Simulation summary

Task: estimate the hybrid DFT (HSE06) result for CsNaPbF6 (space group P312).
Answer: lattice parameter along the a axis 5.986 Å and cell length c 6.345 Å

Q: What does DFT (PBEsol) give for NbPt7 (space group P-1)?
A: The lattice parameter along the a axis is 3.904 Å, the lattice constant b is 4.827 Å, the cell length c is 7.370 Å, the crystallographic density Dx is 19.91 g/cm^3, the average nearest-neighbor distance is 2.744 Å and the average bond length from Nb to its 12 closest atoms is 2.765 Å.

Q: What does DFT (r2SCAN) give for Zn substituting for In (site 4 of 5) in In5AlAs3Sb3 (space group Pm) (1 in every 10 substituted)?
A: The lattice parameter along the a axis is 7.664 Å, the lattice constant b is 4.337 Å, the cell length c is 10.84 Å, the doped-site bond distance d_avg, averaged over the 4 nearest neighbours is 2.557 Å and the relative change in mean atomic volume is -2.217 %.

Q: What does DFT (r2SCAN) give for Tl substituting for Cd (site 3 of 4) in MgCd4ZnTe6 (space group P3m1) (1 in every 12 substituted)?
A: The lattice parameter along the a axis is 4.580 Å, the cell length c is 22.69 Å, the doped-site bond distance d_avg, averaged over the 4 nearest neighbours is 3.028 Å and the relative change in mean atomic volume is 1.337 %.

Task: estimate the DFT (r2SCAN) result for Cr substituting for Ni in Ba3NiO4 (space group R-3c) (1 in every 4 substituted).
Answer: lattice parameter along the a axis 7.833 Å, cell length c 16.79 Å, doped-site bond distance d_avg, averaged over the 3 nearest neighbours 1.772 Å and relative change in mean atomic volume 0.868 %

Task: estimate the DFT (PBEsol) result for Fe substituting for Si (site 2 of 3) in HP2-SiS2 (space group P2_1/c) (1 in every 12 substituted).
Answer: lattice parameter along the a axis 7.334 Å, lattice constant b 7.553 Å, cell length c 14.66 Å, doped-site bond distance d_avg, averaged over the 4 nearest neighbours 2.122 Å and relative change in mean atomic volume 0.120 %

Q: What does DFT (r2SCAN) give for Mg2Cd4Hg2AsTe7 (space group P1) (close pair)?
A: The lattice parameter along the a axis is 9.103 Å, the lattice constant b is 9.127 Å, the cell length c is 14.53 Å and the shortest As–As distance is 4.269 Å.

Q: What does DFT (r2SCAN) give for RuIrO4 (space group Cmmm)?
A: The lattice parameter along the a axis is 6.350 Å, the lattice constant b is 6.360 Å, the cell length c is 3.148 Å, the crystallographic density Dx is 9.335 g/cm^3, the average nearest-neighbor distance is 1.953 Å and the minimum interatomic distance is 1.940 Å.

Q: What does DFT (r2SCAN) give for MgCd2ZnO4 (space group P1)?
A: The lattice parameter along the a axis is 3.370 Å, the lattice constant b is 5.872 Å and the cell length c is 5.964 Å.

Task: estimate the DFT (r2SCAN) result for C substituting for B in MoAlB4 (space group Immm) (1 in every 16 substituted).
Answer: lattice parameter along the a axis 2.953 Å, lattice constant b 5.096 Å, cell length c 6.814 Å, doped-site bond distance d_avg, averaged over the 3 nearest neighbours 1.651 Å and relative change in mean atomic volume -0.093 %

Task: estimate the DFT (PBEsol) result for PbFCl-type DyOCl.
Answer: lattice parameter along the a axis 3.861 Å, cell length c 6.590 Å, crystallographic density Dx 7.231 g/cm^3, average nearest-neighbor distance 2.496 Å and average bond length from Dy to its 4 closest atoms 2.236 Å
When it is measured, a = 3.92 Å (PbFCl type).

Task: estimate the DFT (r2SCAN) result for P substituting for N in Zr4BN2 (space group P2_1/m) (1 in every 8 substituted).
Answer: lattice parameter along the a axis 3.362 Å, lattice constant b 11.34 Å, cell length c 5.678 Å, doped-site bond distance d_avg, averaged over the 6 nearest neighbours 2.477 Å and relative change in mean atomic volume 3.621 %

Task: estimate the DFT (r2SCAN) result for CsLi2BaBr5 (space group P4/mmm).
Answer: lattice parameter along the a axis 5.321 Å and cell length c 10.15 Å

Task: estimate the DFT (r2SCAN) result for Na2MnNiO4 (space group P2/m).
Answer: lattice parameter along the a axis 5.162 Å, lattice constant b 2.948 Å and cell length c 5.508 Å

Q: What does hybrid DFT (HSE06) give for Si substituting for P in Al4N3P (space group Pm) (1 in 4)?
A: The lattice parameter along the a axis is 5.368 Å, the lattice constant b is 3.138 Å, the cell length c is 5.863 Å, the doped-site bond distance d_avg, averaged over the 4 nearest neighbours is 2.365 Å and the relative change in mean atomic volume is -0.711 %.

Q: What does DFT (r2SCAN) give for Ta3Ni4 (space group I4/mmm)?
A: The lattice parameter along the a axis is 3.143 Å, the cell length c is 19.38 Å, the crystallographic density Dx is 13.49 g/cm^3, the average nearest-neighbor distance is 2.574 Å and the minimum interatomic distance is 2.574 Å.